Relaxed structures from a DFT study of the MnP-type NiSi(010) / 7 atomic planes of N-terminated rock-salt TaN(111) / MnP-type NiSi(010) junction

They can include metastable forms and reference structures, such as a clean host or a free molecule. Learned potentials proposed many of the starting structures, and made any amorphous part.

The stack (N40Ni84Si84Ta30), relaxed in r2SCAN under constraints:
238
Lattice="5.5084 0 0 0 15.4037 0 0 0 45" pbc="T T F"
Si 1.096 0.616 5.682
Ni 4.418 1.491 5.682
Si 2.915 3.184 5.682
Ni 5.102 4.059 5.682
Si 1.096 5.751 5.682
Ni 4.418 6.626 5.682
Si 2.915 8.318 5.682
Ni 5.102 9.193 5.682
Si 1.096 10.885 5.682
Ni 4.418 11.761 5.682
Si 2.915 13.453 5.682
Ni 5.102 14.328 5.682
Ni 2.347 1.573 7.36
Si 0.161 2.448 7.36
Ni 1.664 4.14 7.36
Si 3.85 5.015 7.36
Ni 2.347 6.707 7.36
Si 0.161 7.582 7.36
Ni 1.664 9.274 7.36
Si 3.85 10.149 7.36
Ni 2.347 11.842 7.36
Si 0.161 12.717 7.36
Ni 1.664 14.409 7.36
Si 3.85 15.284 7.36
Si 1.096 0.616 9.039
Ni 4.418 1.491 9.039
Si 2.915 3.184 9.039
Ni 5.102 4.059 9.039
Si 1.096 5.751 9.039
Ni 4.418 6.626 9.039
Si 2.915 8.318 9.039
Ni 5.102 9.193 9.039
Si 1.096 10.885 9.039
Ni 4.418 11.761 9.039
Si 2.915 13.453 9.039
Ni 5.102 14.328 9.039
Ni 2.34 1.6 10.742
Si 0.151 2.447 10.746
Ni 1.678 4.124 10.746
Si 3.862 4.963 10.729
Ni 2.354 6.661 10.696
Si 0.179 7.527 10.696
Ni 1.647 9.255 10.712
Si 3.81 10.153 10.675
Ni 2.34 11.876 10.717
Si 0.181 12.77 10.677
Ni 1.677 14.463 10.696
Si 3.863 15.331 10.72
Si 2.951 8.238 12.304
Ni 5.07 9.146 12.276
Si 0.995 10.902 12.286
Ni 4.402 11.812 12.284
Ni 5.095 4.037 12.449
Si 1.125 5.707 12.43
Ni 4.429 6.556 12.357
Si 2.948 13.566 12.36
Ni 5.125 14.37 12.379
Si 1.14 0.635 12.466
Ni 4.448 1.503 12.459
Si 2.902 3.169 12.495
Ni 1.591 9.219 13.801
Ni 2.355 11.881 13.8
Si 3.757 10.17 13.879
Si 0.15 7.522 14.028
Ni 2.363 6.731 14.106
Si 0.113 12.771 14.052
Ni 1.715 14.356 14.138
Ni 2.36 1.522 14.213
Si 0.18 2.482 14.206
Ni 1.683 4.153 14.202
Si 3.882 5.068 14.181
Si 3.928 15.296 14.175
Si 1.047 10.8 15.29
Ni 4.931 9.182 15.405
Si 2.733 8.413 15.615
Ni 4.454 11.637 15.581
Ni 4.628 1.411 15.822
Si 2.908 3.057 15.807
Ni 5.041 4.138 15.819
Si 1.272 5.766 15.816
Ni 4.569 6.755 15.803
Si 2.721 13.127 15.764
Ni 4.931 14.171 15.816
Si 1.258 0.331 15.851
N 2.007 8.796 17.243
Ta 2.649 10.767 17.34
N 2.116 3.029 17.422
N 1.949 12.682 17.358
N 1.948 0.119 17.501
N 1.953 5.94 17.505
N 4.629 10.786 17.489
N 4.599 7.621 17.588
N 4.659 4.432 17.701
N 4.631 13.817 17.686
N 4.641 1.525 17.755
Ta 0.092 6.07 18.292
Ta 0.111 15.309 18.437
Ta 0.324 2.967 18.469
Ta 0.076 9.3 18.618
Ta 2.863 7.621 18.682
Ta 0.095 12.194 18.669
Ta 2.871 1.553 18.836
Ta 2.874 4.416 18.801
Ta 2.827 13.97 18.762
N 1.669 10.725 19.171
N 0.908 7.555 19.712
N 0.944 4.582 19.904
N 3.843 6.077 19.904
N 3.826 9.107 19.885
N 0.854 13.835 19.905
N 0.872 1.481 19.961
N 3.991 3.034 19.978
N 3.824 12.393 19.967
N 3.949 15.395 20.004
Ta 1.852 9.319 20.883
Ta 1.866 12.125 20.892
Ta 4.753 10.725 20.986
Ta 1.968 15.341 21.03
Ta 2.03 2.971 21.123
Ta 1.886 6.216 21.13
Ta 4.848 7.617 21.179
Ta 4.551 1.565 21.336
Ta 4.464 4.574 21.306
Ta 4.705 13.856 21.365
N 2.889 7.732 22.222
N 2.904 10.737 22.248
N 2.72 13.735 22.243
N 2.774 4.632 22.343
N 0.14 3.046 22.356
N 0.021 6.051 22.393
N 0.184 9.34 22.396
N 0.173 12.109 22.425
N 0.192 0.141 22.477
N 2.741 1.419 22.456
Ta 1.102 7.633 23.429
Ta 1.076 4.629 23.524
Ta 3.724 9.176 23.505
Ta 1.038 13.818 23.527
Ta 3.802 12.443 23.613
Ta 3.766 15.247 23.66
Ta 1.014 1.407 23.96
Ta 0.886 10.748 24.004
N 1.901 3.047 24.63
N 4.737 4.59 24.6
N 2.027 9.209 24.568
N 1.988 12.243 24.599
N 1.795 6.173 24.721
N 4.854 7.938 24.84
N 4.544 10.775 24.821
N 1.952 15.293 24.779
Ta 3.755 6.237 24.92
N 4.887 13.717 24.877
N 4.671 1.258 25.072
Ta 3.764 3.089 25.31
Si 5.504 8.19 26.548
Ni 2.113 9.263 26.53
Si 3.884 10.867 26.508
Ni 1.784 11.929 26.525
Si 0.109 13.57 26.52
Ni 2.298 14.607 26.621
Ni 1.709 6.669 26.747
Si 4.064 0.8 26.777
Ni 1.905 1.7 27.071
Si 0.255 3.328 27.159
Ni 2.428 4.148 27.269
Si 3.786 5.866 27.291
Ni 5.099 11.985 28.149
Ni 4.483 9.431 28.184
Si 1.179 10.38 28.216
Si 2.907 12.9 28.191
Si 2.814 7.895 28.312
Ni 4.477 14.531 28.264
Si 1.181 15.342 28.365
Ni 5.271 1.636 28.607
Si 3.158 2.549 28.63
Si 1.091 5.293 28.573
Ni 5.167 6.971 28.571
Ni 4.49 4.338 28.803
Si 3.954 11.065 29.942
Si 0.194 8.641 30.034
Ni 2.394 9.425 30.028
Ni 1.74 11.91 29.985
Si 0.171 13.545 29.977
Si 3.918 0.636 30.121
Ni 2.392 14.393 30.062
Ni 1.781 1.547 30.164
Si 0.356 3.295 30.209
Ni 2.419 4.252 30.172
Si 3.826 6.047 30.197
Ni 1.689 6.912 30.173
Ni 4.489 4.316 31.737
Ni 4.492 9.512 31.749
Si 1.176 10.353 31.739
Ni 5.149 12.015 31.714
Si 2.96 12.835 31.728
Ni 5.188 1.682 31.752
Si 3.018 2.593 31.774
Si 1.141 5.223 31.788
Ni 5.158 6.945 31.786
Si 2.986 7.844 31.78
Ni 4.484 14.517 31.756
Si 1.16 15.364 31.755
Si 3.918 0.787 33.43
Ni 1.731 1.662 33.43
Si 0.228 3.354 33.43
Ni 2.415 4.229 33.43
Si 3.918 5.921 33.43
Ni 1.731 6.796 33.43
Si 0.228 8.489 33.43
Ni 2.415 9.364 33.43
Si 3.918 11.056 33.43
Ni 1.731 11.931 33.43
Si 0.228 13.623 33.43
Ni 2.415 14.498 33.43
Si 1.164 0.05 35.109
Ni 5.169 1.743 35.109
Si 2.982 2.618 35.109
Ni 4.485 4.31 35.109
Si 1.164 5.185 35.109
Ni 5.169 6.878 35.109
Si 2.982 7.753 35.109
Ni 4.485 9.445 35.109
Si 1.164 10.32 35.109
Ni 5.169 12.012 35.109
Si 2.982 12.887 35.109
Ni 4.485 14.579 35.109
Si 3.918 0.787 36.788
Ni 1.731 1.662 36.788
Si 0.228 3.354 36.788
Ni 2.415 4.229 36.788
Si 3.918 5.921 36.788
Ni 1.731 6.796 36.788
Si 0.228 8.489 36.788
Ni 2.415 9.364 36.788
Si 3.918 11.056 36.788
Ni 1.731 11.931 36.788
Si 0.228 13.623 36.788
Ni 2.415 14.498 36.788

The stack (N40Ni84Si84Ta30), relaxed in r2SCAN under constraints:
238
Lattice="5.5084 0 0 0 15.4037 0 0 0 45" pbc="T T F"
Si 0.086 0.873 5.159
Ni 3.408 1.748 5.159
Si 1.905 3.44 5.159
Ni 4.092 4.315 5.159
Si 0.086 6.008 5.159
Ni 3.408 6.883 5.159
Si 1.905 8.575 5.159
Ni 4.092 9.45 5.159
Si 0.086 11.142 5.159
Ni 3.408 12.017 5.159
Si 1.905 13.709 5.159
Ni 4.092 14.585 5.159
Si 2.841 0.137 6.837
Ni 1.338 1.829 6.837
Si 4.659 2.704 6.837
Ni 0.654 4.397 6.837
Si 2.841 5.272 6.837
Ni 1.338 6.964 6.837
Si 4.659 7.839 6.837
Ni 0.654 9.531 6.837
Si 2.841 10.406 6.837
Ni 1.338 12.098 6.837
Si 4.659 12.973 6.837
Ni 0.654 14.666 6.837
Si 0.086 0.873 8.516
Ni 3.408 1.748 8.516
Si 1.905 3.44 8.516
Ni 4.092 4.315 8.516
Si 0.086 6.008 8.516
Ni 3.408 6.883 8.516
Si 1.905 8.575 8.516
Ni 4.092 9.45 8.516
Si 0.086 11.142 8.516
Ni 3.408 12.017 8.516
Si 1.905 13.709 8.516
Ni 4.092 14.585 8.516
Si 2.828 0.135 10.173
Ni 1.334 1.838 10.172
Si 4.668 2.713 10.177
Ni 0.648 4.415 10.186
Si 2.834 5.283 10.189
Ni 1.329 6.979 10.212
Si 4.655 7.846 10.202
Ni 0.662 9.535 10.195
Si 2.846 10.397 10.194
Ni 1.348 12.095 10.185
Si 4.676 12.953 10.179
Ni 0.657 14.662 10.194
Si 0.068 0.883 11.841
Ni 3.396 1.749 11.819
Si 1.908 3.448 11.841
Si 1.93 13.681 11.847
Ni 4.101 14.566 11.813
Ni 4.08 4.32 11.857
Si 0.067 6.018 11.882
Ni 3.405 6.891 11.883
Si 1.91 8.594 11.901
Ni 4.099 9.46 11.878
Si 0.111 11.142 11.881
Ni 3.43 11.999 11.861
Si 2.843 0.156 13.472
Ni 1.312 1.816 13.512
Si 4.636 2.715 13.519
Ni 0.644 4.38 13.502
Ni 1.32 6.956 13.549
Si 4.687 12.956 13.549
Ni 0.674 14.664 13.469
Si 2.812 5.251 13.573
Si 4.646 7.894 13.591
Ni 0.675 9.548 13.584
Si 2.889 10.467 13.608
Ni 1.356 12.104 13.574
Si 0.018 0.904 15.119
Ni 3.404 1.686 15.053
Si 1.909 3.414 15.131
Ni 4.063 4.23 15.106
Si 5.471 5.985 15.085
Ni 3.393 6.832 15.097
Si 2 8.572 15.135
Si 2.037 13.782 15.068
Ni 4.154 14.583 15.085
Ni 4.075 9.471 15.194
Si 0.081 11.151 15.219
Ni 3.467 12.064 15.22
Ta 4.585 14.163 17.497
Ta 4.64 10.942 17.604
Ta 1.899 3.276 17.668
N 3.629 12.568 18.053
N 0.936 1.684 18.202
N 0.902 14.084 18.219
N 3.645 0.218 18.302
N 3.743 3.304 18.284
N 0.989 4.858 18.291
N 3.703 9.385 18.284
N 0.935 10.957 18.317
N 3.749 6.386 18.433
N 0.984 7.863 18.425
Ta 1.83 0.171 19.133
Ta 1.978 6.312 19.187
Ta 4.72 8.008 19.194
Ta 4.603 4.712 19.424
Ta 4.608 1.752 19.456
Ta 1.824 9.57 19.458
Ta 1.809 12.46 19.458
N 0.212 3.257 20.438
N 2.954 11.006 20.527
N 0.086 0.262 20.57
N 2.773 1.656 20.642
N 2.662 14.062 20.611
N 2.838 4.922 20.712
N 0.031 6.322 20.675
N 2.838 7.891 20.666
N 0.062 9.289 20.725
N 0.068 12.551 20.671
Ta 3.764 0.055 21.74
Ta 3.821 12.495 21.68
Ta 0.983 1.894 21.789
Ta 3.863 3.243 21.771
Ta 0.953 4.633 21.813
Ta 1.045 10.957 21.769
Ta 0.789 14.191 21.857
Ta 3.816 6.487 22.03
Ta 0.984 7.763 22.022
Ta 3.555 9.535 21.953
N 1.926 0.254 23.043
N 4.644 1.653 22.982
N 4.686 4.805 23.029
N 4.736 10.985 23.039
N 1.781 12.632 23.007
N 2.041 3.25 23.058
N 1.916 6.201 23.086
N 1.875 9.438 23.085
N 4.514 13.922 23.149
N 4.574 7.998 23.184
Ta 5.503 0.156 24.229
Ta 0.119 6.383 24.314
Ta 0.194 9.257 24.312
Ta 2.71 1.724 24.519
Ta 2.754 4.856 24.471
Ta 0.087 12.383 24.465
Ta 2.799 13.925 24.488
N 0.977 14.026 25.248
N 3.672 0.176 25.25
N 0.938 1.699 25.392
N 3.696 3.216 25.437
N 3.772 6.258 25.389
N 3.748 12.482 25.42
N 1.025 4.749 25.454
N 1.036 7.818 25.524
N 0.964 10.981 25.453
N 3.875 9.43 25.687
Ta 0.022 3.241 26.121
Ta 2.867 7.806 26.166
Ta 2.782 10.942 26.189
Si 1.718 9.382 28.38
Ni 0.141 2.591 28.549
Si 1.575 4.279 28.516
Si 3.521 6.846 28.487
Si 3.507 11.843 28.525
Si 3.585 1.7 28.589
Ni 4.969 5.072 28.635
Ni 0.183 7.643 28.564
Ni 5.027 10.141 28.586
Ni 0.161 12.697 28.646
Si 1.523 14.464 28.633
Ni 4.972 15.361 28.61
Ni 2.9 0.044 30.133
Si 0.715 0.973 30.136
Ni 2.223 2.639 30.147
Ni 2.882 5.217 30.1
Si 0.73 6.116 30.139
Si 4.428 8.61 30.13
Si 0.763 11.117 30.128
Si 4.376 13.74 30.091
Si 4.391 3.52 30.193
Ni 2.255 7.781 30.188
Ni 2.919 10.289 30.21
Ni 2.238 12.841 30.174
Si 3.479 1.661 31.812
Si 1.662 4.252 31.806
Ni 4.978 5.111 31.825
Si 3.483 6.798 31.827
Ni 0.158 7.66 31.845
Si 1.644 9.359 31.848
Ni 4.988 10.214 31.844
Si 3.504 11.921 31.828
Ni 0.156 12.787 31.788
Si 1.647 14.489 31.792
Ni 4.978 15.369 31.813
Ni 0.161 2.544 31.865
Ni 2.907 0.046 33.476
Si 0.731 0.911 33.49
Ni 2.229 2.622 33.496
Si 4.399 3.501 33.504
Ni 2.907 5.194 33.502
Si 0.726 6.055 33.501
Ni 2.226 7.752 33.504
Si 4.411 8.619 33.506
Ni 2.913 10.319 33.504
Si 0.725 11.197 33.497
Ni 2.229 12.887 33.483
Si 4.421 13.75 33.478
Si 3.477 1.656 35.168
Ni 0.156 2.531 35.168
Si 1.659 4.224 35.168
Ni 4.98 5.099 35.168
Si 3.477 6.791 35.168
Ni 0.156 7.666 35.168
Si 1.659 9.358 35.168
Ni 4.98 10.233 35.168
Si 3.477 11.925 35.168
Ni 0.156 12.8 35.168
Si 1.659 14.493 35.168
Ni 4.98 15.368 35.168
Ni 2.91 0.046 36.846
Si 0.723 0.92 36.846
Ni 2.226 2.612 36.846
Si 4.413 3.487 36.846
Ni 2.91 5.18 36.846
Si 0.723 6.055 36.846
Ni 2.226 7.747 36.846
Si 4.413 8.622 36.846
Ni 2.91 10.314 36.846
Si 0.723 11.189 36.846
Ni 2.226 12.882 36.846
Si 4.413 13.757 36.846
Si 3.477 1.656 38.525
Ni 0.156 2.531 38.525
Si 1.659 4.224 38.525
Ni 4.98 5.099 38.525
Si 3.477 6.791 38.525
Ni 0.156 7.666 38.525
Si 1.659 9.358 38.525
Ni 4.98 10.233 38.525
Si 3.477 11.925 38.525
Ni 0.156 12.8 38.525
Si 1.659 14.493 38.525
Ni 4.98 15.368 38.525

The stack (N40Ni84Si84Ta30), relaxed in r2SCAN under constraints:
238
Lattice="5.5084 0 0 0 15.4037 0 0 0 45" pbc="T T F"
Ni 4.234 0.208 5.012
Si 2.731 1.9 5.012
Ni 4.918 2.775 5.012
Si 0.913 4.467 5.012
Ni 4.234 5.342 5.012
Si 2.731 7.035 5.012
Ni 4.918 7.91 5.012
Si 0.913 9.602 5.012
Ni 4.234 10.477 5.012
Si 2.731 12.169 5.012
Ni 4.918 13.044 5.012
Si 0.913 14.736 5.012
Ni 2.164 0.289 6.69
Si 5.485 1.164 6.69
Ni 1.48 2.856 6.69
Si 3.667 3.731 6.69
Ni 2.164 5.424 6.69
Si 5.485 6.299 6.69
Ni 1.48 7.991 6.69
Si 3.667 8.866 6.69
Ni 2.164 10.558 6.69
Si 5.485 11.433 6.69
Ni 1.48 13.125 6.69
Si 3.667 14 6.69
Ni 4.234 0.208 8.369
Si 2.731 1.9 8.369
Ni 4.918 2.775 8.369
Si 0.913 4.467 8.369
Ni 4.234 5.342 8.369
Si 2.731 7.035 8.369
Ni 4.918 7.91 8.369
Si 0.913 9.602 8.369
Ni 4.234 10.477 8.369
Si 2.731 12.169 8.369
Ni 4.918 13.044 8.369
Si 0.913 14.736 8.369
Ni 2.166 0.292 10.036
Ni 1.479 2.864 10.037
Si 3.657 3.76 10.034
Ni 2.159 5.441 10.043
Ni 1.478 7.991 10.036
Ni 2.167 10.554 10.043
Si 5.487 11.425 10.045
Ni 1.478 13.128 10.027
Si 3.666 14.009 10.047
Si 5.482 1.153 10.051
Si 5.468 6.302 10.062
Si 3.667 8.856 10.052
Si 2.75 1.896 11.689
Ni 4.916 2.786 11.659
Si 0.914 4.497 11.72
Si 2.713 7.051 11.744
Ni 4.913 7.903 11.736
Si 0.915 9.576 11.718
Ni 4.24 10.465 11.724
Si 2.741 12.175 11.692
Ni 4.919 13.041 11.701
Si 0.92 14.742 11.721
Ni 4.234 0.201 11.758
Ni 4.231 5.355 11.776
Ni 1.472 2.864 13.293
Ni 2.168 10.576 13.349
Ni 2.128 0.314 13.422
Si 0.009 1.202 13.368
Si 3.624 3.696 13.371
Ni 2.152 5.449 13.433
Si 0.041 6.314 13.404
Si 3.637 8.848 13.42
Si 0.022 11.426 13.364
Ni 1.477 13.137 13.353
Si 3.614 13.972 13.373
Ni 1.515 8.01 13.46
Ni 4.193 0.212 14.87
Ni 4.858 2.72 14.922
Ni 4.22 5.322 14.922
Ni 4.921 7.86 14.908
Ni 4.275 10.464 14.918
Ni 4.913 13.005 14.946
Si 0.877 4.362 14.998
Si 2.699 1.977 15.118
Si 0.903 9.619 15.059
Si 2.744 12.091 15.065
Si 0.87 14.708 15.051
Si 2.771 7.073 15.24
Ta 2.169 3.624 17.241
Ta 4.575 11.833 17.211
Ta 1.839 13.461 17.161
Ta 4.872 5.499 17.288
Ta 4.77 15.113 17.267
Ta 1.969 10.227 17.389
N 1.27 5.434 17.761
Ta 2.208 7.118 17.809
N 3.732 13.539 17.846
N 0.942 11.831 17.874
N 3.956 4.009 18.039
N 3.847 10.193 18.012
N 4.121 7.106 18.139
N 3.796 1.116 18.206
N 1.134 8.695 18.198
N 1.005 14.978 18.19
N 1.068 2.511 18.289
Ta 2.09 0.915 19.149
Ta 4.747 8.752 19.439
Ta 4.775 2.631 19.474
N 2.894 2.604 20.516
N 0.204 1.137 20.607
N 0.089 4.082 20.647
N 3.083 8.824 20.566
N 0.067 10.191 20.605
N 2.78 5.708 20.736
N 0.085 7.323 20.666
N 2.752 11.865 20.708
N 0.071 13.455 20.733
N 2.774 15.108 20.674
Ta 3.671 4.269 21.641
Ta 0.88 11.699 21.565
Ta 3.687 13.278 21.551
Ta 3.695 7.192 21.726
Ta 0.851 14.91 21.696
Ta 3.832 1.147 21.83
Ta 0.721 5.667 21.772
Ta 1.285 2.675 21.897
Ta 3.636 10.302 21.97
Ta 0.911 8.679 22.101
N 4.659 11.867 22.652
N 1.834 10.339 22.779
N 4.877 2.479 22.927
N 4.663 8.771 22.869
N 2.091 13.613 22.863
N 1.94 1.073 23.024
N 1.952 4.24 22.991
N 4.559 5.649 23.023
N 1.892 7.133 22.978
N 4.709 15.025 23.029
Ta 2.851 5.686 24.124
Ta 2.811 14.894 24.166
Ta 0.013 1.289 24.463
N 1.078 15.108 25.285
N 3.811 1.099 25.354
N 3.69 7.278 25.369
N 3.855 13.561 25.384
N 0.928 5.69 25.482
N 0.974 2.665 25.559
N 3.663 4.147 25.606
N 1.026 8.812 25.627
N 3.9 10.449 25.678
N 1.141 12.164 25.718
Ta 5.482 7.229 26.161
Ta 2.911 8.842 26.227
Ta 2.828 2.496 26.258
Ta 5.501 4.205 26.304
Ta 0.265 10.517 26.347
Ta 0.106 13.749 26.258
Ta 3.046 12.105 26.428
Si 2.202 0.529 28.439
Ni 5.495 6.278 28.542
Si 4.02 8.01 28.458
Si 2.129 10.568 28.504
Si 4.072 13.231 28.546
Si 4.021 2.873 28.582
Si 2.085 5.445 28.637
Ni 0.667 8.856 28.575
Ni 5.471 11.464 28.637
Ni 0.033 1.198 28.678
Ni 0.699 3.729 28.683
Ni 0.747 14.128 28.682
Si 4.916 4.77 30.217
Ni 3.409 6.455 30.163
Si 1.221 7.299 30.189
Ni 2.745 8.998 30.178
Si 4.9 9.839 30.17
Ni 3.429 11.572 30.194
Si 1.3 12.453 30.184
Ni 2.788 14.188 30.182
Si 4.916 15.062 30.224
Ni 3.438 1.327 30.28
Si 1.278 2.136 30.252
Ni 2.771 3.86 30.26
Ni 0.001 11.479 31.847
Ni 0.683 14.053 31.843
Si 2.183 0.343 31.908
Ni 0.001 1.217 31.943
Si 4.03 2.919 31.915
Ni 0.688 3.796 31.871
Si 2.181 5.51 31.877
Ni 5.492 6.368 31.906
Si 3.982 8.051 31.869
Ni 0.664 8.92 31.862
Si 2.185 10.611 31.864
Si 3.996 13.176 31.856
Si 4.937 9.884 33.546
Si 1.237 12.443 33.535
Si 4.939 14.992 33.549
Ni 3.442 1.3 33.576
Si 1.264 2.189 33.575
Ni 2.753 3.886 33.55
Si 4.938 4.751 33.555
Ni 3.431 6.45 33.564
Si 1.25 7.325 33.558
Ni 2.747 9.016 33.553
Ni 3.43 11.574 33.553
Ni 2.749 14.13 33.55
Si 2.181 0.348 35.23
Ni 5.502 1.223 35.23
Si 3.999 2.915 35.23
Ni 0.678 3.79 35.23
Si 2.181 5.483 35.23
Ni 5.502 6.358 35.23
Si 3.999 8.05 35.23
Ni 0.678 8.925 35.23
Si 2.181 10.617 35.23
Ni 5.502 11.492 35.23
Si 3.999 13.184 35.23
Ni 0.678 14.059 35.23
Ni 3.432 1.304 36.908
Si 1.245 2.179 36.908
Ni 2.748 3.871 36.908
Si 4.935 4.746 36.908
Ni 3.432 6.439 36.908
Si 1.245 7.314 36.908
Ni 2.748 9.006 36.908
Si 4.935 9.881 36.908
Ni 3.432 11.573 36.908
Si 1.245 12.448 36.908
Ni 2.748 14.141 36.908
Si 4.935 15.016 36.908
Si 2.181 0.348 38.587
Ni 5.502 1.223 38.587
Si 3.999 2.915 38.587
Ni 0.678 3.79 38.587
Si 2.181 5.483 38.587
Ni 5.502 6.358 38.587
Si 3.999 8.05 38.587
Ni 0.678 8.925 38.587
Si 2.181 10.617 38.587
Ni 5.502 11.492 38.587
Si 3.999 13.184 38.587
Ni 0.678 14.059 38.587
